- amorphous In-Ga-O with In:Ga = 1:1, Ga atom (bonded to 4 O at 1.84 to 1.89 Å) (the lower in coupling of 2 such), defect-free, melt-quenched sample 4: HSE06 on r²SCAN geometries (remark: such values missed their lab check; a learned potential made the glass) C_Q (e²qQ/h) of ⁷¹Ga -20.0 MHz
- a-InGaZnO4 (low density, 5.53 g/cc), Ga atom (bonded to 4 O; 3.61 Å from the defect) at an O vacancy holding one H (charge -1; as H on metal; the missing O was bonded to 1 In, 2 Ga and 1 Zn; nearest metals Ga at 1.8 Å, In at 2.5 Å, Ga at 2.5 Å, Zn at 2.7 Å and Zn at 2.9 Å): LAK on r²SCAN geometries (remark: such values missed their lab check; a learned potential made the glass; it may ionize in a larger cell; metals trap two of the electrons, and in HSE06 such forms are almost never as stable as charge +1; includes a lasting rearrangement of the glass) C_Q (e²qQ/h) of ⁷¹Ga -13.4 MHz
- amorphous In-Ga-Zn-O (In:Ga:Zn = 3:2:1), Ga atom (bonded to 4 O; 3.75 Å from the defect) at an O vacancy holding two H (charge +2; as one H on metal and a hydroxyl; the missing O was bonded to 2 In and 1 Zn; nearest metals In at 1.9 Å, Zn at 2.3 Å, In at 2.6 Å, Ga at 2.9 Å and Ga at 3.3 Å): HSE06 on r²SCAN geometries (remark: such values missed their lab check; a learned potential made the glass) C_Q (e²qQ/h) of ⁷¹Ga 30.2 MHz
- amorphous In-Ga-O with In:Ga = 1:5, Ga atom (bonded to 4 O; 3.55 Å from the defect) at an O vacancy (charge +2; the missing O was bonded to 3 Ga; nearest metals Ga at 2.1 Å, Ga at 2.6 Å, Ga at 2.7 Å, Ga at 3.1 Å and Ga at 3.4 Å): LAK on r²SCAN geometries (remark: such values missed their lab check; a learned potential made the glass; includes a lasting rearrangement of the glass) C_Q (e²qQ/h) of ⁷¹Ga -18.3 MHz
- amorphous-phase Ga2O3, Ga atom (bonded to 5 O at 1.86 to 2.24 Å), defect-free, melt-quenched sample 2: DFT-r2SCAN (remark: such values missed their lab check; a learned potential made the glass) C_Q (e²qQ/h) of ⁷¹Ga 10.3 MHz, quadrupole asymmetry parameter η 0.58
- amorphous In-Ga-Zn-O (In:Ga:Zn = 1:3:2), Ga atom (bonded to 3 O and 1 H; to 4 O without the defect; 1.74 Å from the defect) at an O vacancy holding two H (charge +2; as one H on metal and a hydroxyl; the missing O was bonded to 2 Ga and 1 Zn; nearest metals Ga at 1.9 Å, Ga at 2.0 Å, Zn at 2.9 Å, Ga at 3.3 Å and Ga at 3.3 Å): HSE06 on r²SCAN geometries (remark: such values missed their lab check; a learned potential made the glass) C_Q (e²qQ/h) of ⁷¹Ga 26.5 MHz
- amorphous Ga-Zn-O with Ga:Zn = 5:1, Ga atom (bonded to 5 O; 2.56 Å from the defect) at interstitial H (charge +1; as a hydroxyl; nearest metals Ga at 2.5 Å, Ga at 2.5 Å, Zn at 2.5 Å, Zn at 2.5 Å and Ga at 2.6 Å): DFT-r2SCAN (remark: such values missed their lab check; a learned potential made the glass; includes a lasting rearrangement of the glass) C_Q (e²qQ/h) of ⁷¹Ga -17.7 MHz, quadrupole asymmetry parameter η 0.05
- amorphous In-Ga-Zn oxide (In:Ga:Zn = 1:3:6), Ga atom (bonded to 4 O; 3.71 Å from the defect) at an O vacancy holding one H (charge +1; as H on metal; the missing O was bonded to 1 Ga and 3 Zn; nearest metals Ga at 1.7 Å, Zn at 2.1 Å, Zn at 2.4 Å, Zn at 2.8 Å and Zn at 3.3 Å): DFT-r2SCAN (remark: such values missed their lab check; a learned potential made the glass) C_Q (e²qQ/h) of ⁷¹Ga 10.3 MHz, quadrupole asymmetry parameter η 0.34
- amorphous In-Ga-Zn oxide (In:Ga:Zn = 2:2:1), Ga atom (bonded to 4 O; 3.18 Å from the defect) at interstitial H (charge -1; as a hydroxyl; nearest metals Ga at 2.7 Å, Zn at 2.7 Å, In at 2.9 Å, In at 2.9 Å and In at 3.1 Å): LAK on r²SCAN geometries (remark: such values missed their lab check; a learned potential made the glass; metals trap two of the electrons, and in HSE06 such forms are almost never as stable as charge +1) C_Q (e²qQ/h) of ⁷¹Ga -12.2 MHz
- amorphous Ga-Zn-O with Ga:Zn = 2:1, Ga atom (bonded to 4 O; 3.26 Å from the defect) at an O vacancy (charge +2; the missing O was bonded to 1 Ga and 2 Zn; nearest metals Ga at 1.9 Å, Zn at 2.9 Å, Ga at 2.9 Å, Zn at 3.0 Å and Zn at 3.1 Å): LAK on r²SCAN geometries (remark: such values missed their lab check; a learned potential made the glass; the sign means little, as η is near 1) C_Q (e²qQ/h) of ⁷¹Ga -17.7 MHz
- amorphous In-Ga-Zn oxide (In:Ga:Zn = 2:1:1), Ga atom (bonded to 4 O at 1.80 to 1.95 Å), defect-free, quenched sample 7: r²SCAN with semicore states (remark: such values missed their lab check; a learned potential made the glass) C_Q (e²qQ/h) of ⁷¹Ga -25.9 MHz
- amorphous In-Ga-Zn oxide (In:Ga:Zn = 1:4:1), Ga atom (bonded to 4 O; 2.39 Å from the defect) at interstitial H (charge -1; as a hydroxyl; nearest metals Ga at 2.4 Å, In at 2.4 Å, Ga at 2.6 Å, Ga at 2.7 Å and Ga at 3.3 Å): DFT-r2SCAN (remark: such values missed their lab check; a learned potential made the glass; metals trap two of the electrons, and in HSE06 such forms are almost never as stable as charge +1; includes a lasting rearrangement of the glass) C_Q (e²qQ/h) of ⁷¹Ga -15.8 MHz, quadrupole asymmetry parameter η 0.33
- amorphous In-Ga oxide (In:Ga = 3:1), Ga atom (bonded to 4 O; 3.66 Å from the defect) at interstitial H (charge -1; as a hydroxyl; nearest metals In at 2.7 Å, In at 2.7 Å, In at 2.7 Å, Ga at 2.8 Å and In at 3.2 Å): DFT-r2SCAN (remark: such values missed their lab check; a learned potential made the glass; metals trap two of the electrons, and in HSE06 such forms are almost never as stable as charge +1; includes a lasting rearrangement of the glass) C_Q (e²qQ/h) of ⁷¹Ga -17.2 MHz, quadrupole asymmetry parameter η 0.55
- amorphous In-Ga-Zn oxide (In:Ga:Zn = 1:1:4), Ga atom (bonded to 4 O at 1.81 to 1.98 Å), defect-free, quenched sample 2: HSE06 on r²SCAN geometries (remark: such values missed their lab check; a learned potential made the glass; the sign means little, as η is near 1) C_Q (e²qQ/h) of ⁷¹Ga -24.9 MHz